First-principles data

When Ca3CuIrO6 (C2/c) is calculated with r²SCAN, the hole mass (along b) is 1.9 m_e, the hole mass (at 43° from the normal to the bc plane) is 5.5 m_e and the hole mass (at 43° from c) is 7.4 m_e.
We ran r²SCAN+U on MnHf4(PO4)6 (R-3) and found that its hole mass (in the ab plane) is 4.5 m_e and its hole mass (along c) is 4.2 m_e.
We ran r²SCAN+rVV10 on CsZrSe2F (P21/m) and found that its hole mass (along b) is 0.18 m_e and its hole mass (along c) is 3.2 m_e.
When monoclinic CaTaO2N (No. 14) is calculated with r²SCAN, the hole mass (along b) is 0.41 m_e, the hole mass (along a) is 0.52 m_e and the hole mass (normal to the ab plane) is 11 m_e.
When triclinic CrVO3 (No. 1) is calculated with r²SCAN+U, the hole mass (along a) is 10 m_e.
When trigonal KInVCl6 (No. 163) is calculated with r²SCAN+U+rVV10, the hole mass (in the ab plane) is 31 m_e.
We ran r²SCAN+rVV10 on trigonal Fr2PoO3 (No. 147) and found that its hole mass (in the ab plane) is 4.9 m_e and its hole mass (along c) is 2.7 m_e.
When triclinic Sr2NpO5(OH) (No. 1) is calculated with r²SCAN, the hole mass (at 21° from the normal to the ab plane) is 4.1 m_e, the hole mass (at 10° from [110]) is 9.3 m_e and the hole mass (at 24° from [1−10]) is 13 m_e.
We ran r²SCAN on triclinic Cs2Mg(H2P2O7)2·2H2O (No. 2) and found that its hole mass (at 3° from b) is 19 m_e.
When rhombohedral AlTa3(PO4)6 (No. 146) is calculated with r²SCAN, the hole mass (in the ab plane) is 6.8 m_e and the hole mass (along c) is 18 m_e.
When monoclinic Gd2Si2O7 (No. 12) is calculated with r²SCAN, the hole mass (at 35° from c) is 2.3 m_e, the hole mass (along b) is 3.7 m_e and the hole mass (at 35° from the normal to the bc plane) is 4.2 m_e.
We ran r²SCAN on tetragonal WO3 (No. 130) and found that its hole mass (in the ab plane) is 4.5 m_e and its hole mass (along c) is 1.4 m_e.